{"formula": "Ca2InGa2GeSi2O12F", "sg": "P21/m", "xc": "r²SCAN", "modulus of rigidity (G) [GPa]": 54, "Young's modulus (Y) [GPa]": 141}